First-principles data

CaLa2Ir [R-3m] was studied in r²SCAN, where its elastic tensor component C$_{13}$ equals 12.16 GPa, its elastic tensor component C$_{33}$ equals 33.97 GPa, its elastic tensor component C$_{44}$ equals 6.62 GPa, its Poisson's ratio (Hill) equals 0.311, its speed of sound (longitudinal, polycrystalline) equals 2.663 km/s and its speed of sound (shear waves, polycrystal) equals 1.393 km/s. ZrAuCu [I4mm, No. 107] was studied in GGA-PBEsol, where its elastic tensor component C$_{13}$ equals 132.0 GPa, its elastic tensor component C$_{33}$ equals 246.5 GPa, its elastic tensor component C$_{44}$ equals 59.41 GPa and its Poisson's ratio (Hill) equals 0.388.